DFT results

According to ωB97M-V//PBE0-D3(BJ), the gas-phase reaction Zr(NMe2)(OH)3 → Zr(OH)3 + NMe2 (remark: not checked against measurements) has a DH_298 (bond dissociation enthalpy) of 352.6 kJ mol⁻¹, a Gibbs energy change on reaction at 298 K and 1 bar of 301 kJ mol⁻¹, a Gibbs energy change on reaction at 500 K and 1 bar of 266 kJ mol⁻¹ and a Gibbs energy change on reaction at 700 K and 1 bar of 232 kJ mol⁻¹. According to CCSD(T)//PBE0-D3(BJ), the gas-phase reaction W(C6H6)2 → W(C6H6) + C6H6 (remark: not checked against measurements; a ground state's spin is unsure) has a DH_298 (bond dissociation enthalpy) of 402.1 kJ mol⁻¹. At the PBE0-D3(BJ) level, the gas-phase reaction Mo(iBu)Cl5 → MoCl5 + iBu shows a DH_298 (bond dissociation enthalpy) of 54.0 kJ mol⁻¹ and a reaction entropy change at 298 K, 1 bar of 209 J/(mol K). According to CCSD(T)//PBE0-D3(BJ), the gas-phase reaction RuCp(allyl)(CO) → RuCp(allyl) + CO has a DH_298 (bond dissociation enthalpy) of 205.0 kJ mol⁻¹. At the ωB97M-V//PBE0-D3(BJ) level, the gas-phase reaction ScCp2(tBu) → ScCp2 + tBu (remark: not checked against measurements) shows a DH_298 (bond dissociation enthalpy) of 199.8 kJ mol⁻¹, a Gibbs energy change on reaction at 298 K and 1 bar of 133 kJ mol⁻¹, a Gibbs energy change on reaction at 500 K and 1 bar of 90 kJ mol⁻¹ and a Gibbs energy change on reaction at 700 K and 1 bar of 47 kJ mol⁻¹. At the CCSD(T)//PBE0-D3(BJ) level, the gas-phase reaction ZnH(NEtMe) → Zn(NEtMe) + H shows a DH_298 (bond dissociation enthalpy) of 351.2 kJ mol⁻¹. At the PBE0-D3(BJ) level, the gas-phase reaction PMe2(iBu) → PMe2 + iBu shows a DH_298 (bond dissociation enthalpy) of 289.0 kJ mol⁻¹ and a reaction entropy change at 298 K, 1 bar of 193 J/(mol K). At the r2SCAN-D4//PBE0-D3(BJ) level, the gas-phase reaction NbF4(NH2) → NbF4 + NH2 (remark: not checked against measurements) shows a DH_298 (bond dissociation enthalpy) of 347.0 kJ mol⁻¹. At the ωB97M(2)//PBE0-D3(BJ) level, the gas-phase reaction MoCl5(NH2) → MoCl5 + NH2 (remark: not checked against measurements) shows a DH_298 (bond dissociation enthalpy) of 162.6 kJ mol⁻¹. According to r2SCAN-D4//PBE0-D3(BJ), the gas-phase reaction GeMe3F → GeMe2F + Me has a DH_298 (bond dissociation enthalpy) of 315.2 kJ mol⁻¹. At the ωB97M(2)//PBE0-D3(BJ) level, the gas-phase reaction Zr(MeCp)(OH)3 → Zr(MeCp)(OH)2 + OH (remark: not checked against measurements) shows a DH_298 (bond dissociation enthalpy) of 492.9 kJ mol⁻¹. According to ωB97M-V//PBE0-D3(BJ), the gas-phase reaction ZrI3 → ZrI2 + I (remark: not checked against measurements; a ground state's spin is unsure) has a DH_298 (bond dissociation enthalpy) of 344.5 kJ mol⁻¹, a Gibbs energy change on reaction at 298 K and 1 bar of 304 kJ mol⁻¹, a Gibbs energy change on reaction at 500 K and 1 bar of 275 kJ mol⁻¹ and a Gibbs energy change on reaction at 700 K and 1 bar of 245 kJ mol⁻¹. According to ωB97M-V//PBE0-D3(BJ), the gas-phase reaction AlF3(C2H4) → AlF3 + C2H4 (remark: this method missed its lab check) has a DH_298 (bond dissociation enthalpy) of 69.7 kJ mol⁻¹, a Gibbs energy change on reaction at 298 K and 1 bar of 32 kJ mol⁻¹, a Gibbs energy change on reaction at 500 K and 1 bar of 6 kJ mol⁻¹ and a Gibbs energy change on reaction at 700 K and 1 bar of -20 kJ mol⁻¹. At the ωB97M-V//PBE0-D3(BJ) level, the gas-phase reaction TiCl4(CO) → TiCl4 + CO (remark: not checked against measurements) shows a DH_298 (bond dissociation enthalpy) of -4.4 kJ mol⁻¹, a Gibbs energy change on reaction at 298 K and 1 bar of -43 kJ mol⁻¹, a Gibbs energy change on reaction at 500 K and 1 bar of -71 kJ mol⁻¹ and a Gibbs energy change on reaction at 700 K and 1 bar of -99 kJ mol⁻¹. At the ωB97M(2)//PBE0-D3(BJ) level, the gas-phase reaction RhCp(CO)(OH2) → RhCp(OH2) + CO (remark: not checked against measurements) shows a DH_298 (bond dissociation enthalpy) of 224.7 kJ mol⁻¹. At the ωB97M-V//PBE0-D3(BJ) level, the gas-phase reaction CoCp(CO)(thf) → CoCp(thf) + CO (thf: tetrahydrofuran) (remark: this method missed its lab check; the functionals disagree widely; a ground state's spin is unsure) shows a DH_298 (bond dissociation enthalpy) of 116.1 kJ mol⁻¹, a Gibbs energy change on reaction at 298 K and 1 bar of 70 kJ mol⁻¹, a Gibbs energy change on reaction at 500 K and 1 bar of 37 kJ mol⁻¹ and a Gibbs energy change on reaction at 700 K and 1 bar of 5 kJ mol⁻¹. At the ωB97M(2)//PBE0-D3(BJ) level, the gas-phase reaction InH2(OH) → InH2 + OH (remark: not checked against measurements) shows a DH_298 (bond dissociation enthalpy) of 393.1 kJ mol⁻¹. According to ωB97M-V//PBE0-D3(BJ), the gas-phase reaction MoCl4(NCMe)2 → MoCl3(NCMe)2 + Cl (NCMe: acetonitrile) (remark: a ground state's spin is unsure) has a DH_298 (bond dissociation enthalpy) of 272.2 kJ mol⁻¹, a Gibbs energy change on reaction at 298 K and 1 bar of 231 kJ mol⁻¹, a Gibbs energy change on reaction at 500 K and 1 bar of 203 kJ mol⁻¹ and a Gibbs energy change on reaction at 700 K and 1 bar of 175 kJ mol⁻¹. According to ωB97M(2)//PBE0-D3(BJ), the gas-phase reaction Lu(OMe)3 → Lu(OMe)2 + OMe (remark: not checked against measurements) has a DH_298 (bond dissociation enthalpy) of 432.2 kJ mol⁻¹. According to ωB97M(2)//PBE0-D3(BJ), the gas-phase reaction Ge(OMe)4 → Ge(OMe)3 + OMe (remark: not checked against measurements) has a DH_298 (bond dissociation enthalpy) of 384.3 kJ mol⁻¹. According to CCSD(T)//PBE0-D3(BJ), the gas-phase reaction TiH(NMe2)3 → TiH(NMe2)2 + NMe2 (remark: not checked against measurements) has a DH_298 (bond dissociation enthalpy) of 365.4 kJ mol⁻¹. At the PBE0-D3(BJ) level, the gas-phase reaction ZnMe(Me-amd) → Zn(Me-amd) + Me (Me-amd: N,N'-dimethylacetamidinato) (remark: the same calculation in ωB97M-V missed its lab check) shows a DH_298 (bond dissociation enthalpy) of 298.8 kJ mol⁻¹ and a reaction entropy change at 298 K, 1 bar of 143 J/(mol K). According to CCSD(T)//PBE0-D3(BJ), the gas-phase reaction Hf(NMe2)(OMe)3 → Hf(OMe)3 + NMe2 (remark: not checked against measurements) has a DH_298 (bond dissociation enthalpy) of 378.0 kJ mol⁻¹. According to PBE0-D3(BJ), the gas-phase reaction ReO3Et → ReO3 + Et has a DH_298 (bond dissociation enthalpy) of 322.1 kJ mol⁻¹ and a reaction entropy change at 298 K, 1 bar of 188 J/(mol K). At the ωB97M-V//PBE0-D3(BJ) level, the gas-phase reaction TeCl(NHMe) → TeCl + NHMe (remark: not checked against measurements; spin-orbit coupling is treated only roughly) shows a DH_298 (bond dissociation enthalpy) of 210.5 kJ mol⁻¹, a Gibbs energy change on reaction at 298 K and 1 bar of 165 kJ mol⁻¹, a Gibbs energy change on reaction at 500 K and 1 bar of 133 kJ mol⁻¹ and a Gibbs energy change on reaction at 700 K and 1 bar of 102 kJ mol⁻¹. At the r2SCAN-D4//PBE0-D3(BJ) level, the gas-phase reaction WCl5(py) → WCl5 + pyridine (py: pyridine) (remark: this method missed its lab check; spin-orbit coupling is treated only roughly) shows a DH_298 (bond dissociation enthalpy) of 118.5 kJ mol⁻¹. According to PBE0-D3(BJ), the gas-phase reaction MoO2Cl2(AsH3) → MoO2Cl2 + AsH3 (remark: this method missed its lab check) has a DH_298 (bond dissociation enthalpy) of 11.7 kJ mol⁻¹ and a reaction entropy change at 298 K, 1 bar of 126 J/(mol K). According to PBE0-D3(BJ), the gas-phase reaction Mo(NtBu)2(NMe2)2 → Mo(NtBu)2(NMe2) + NMe2 (remark: not checked against measurements) has a DH_298 (bond dissociation enthalpy) of 303.1 kJ mol⁻¹ and a reaction entropy change at 298 K, 1 bar of 199 J/(mol K). According to ωB97M-V//PBE0-D3(BJ), the gas-phase reaction ZnMeF → ZnMe + F has a DH_298 (bond dissociation enthalpy) of 537.2 kJ mol⁻¹, a Gibbs energy change on reaction at 298 K and 1 bar of 497 kJ mol⁻¹, a Gibbs energy change on reaction at 500 K and 1 bar of 469 kJ mol⁻¹ and a Gibbs energy change on reaction at 700 K and 1 bar of 441 kJ mol⁻¹. According to CCSD(T)//PBE0-D3(BJ), the gas-phase reaction InH2(NH2) → InH2 + NH2 (remark: not checked against measurements) has a DH_298 (bond dissociation enthalpy) of 325.1 kJ mol⁻¹. According to r2SCAN-D4//PBE0-D3(BJ), the gas-phase reaction GaEt3 → GaEt2 + Et (remark: not checked against measurements) has a DH_298 (bond dissociation enthalpy) of 265.5 kJ mol⁻¹. According to r2SCAN-D4//PBE0-D3(BJ), the gas-phase reaction AlBr3(CO) → AlBr3 + CO (remark: this method missed its lab check) has a DH_298 (bond dissociation enthalpy) of 55.0 kJ mol⁻¹.